Calculated properties

Formula, System, Functional, net magnetization [μB per atom]
D03 Fe3Ga, at 6 GPa, HISS, 2.21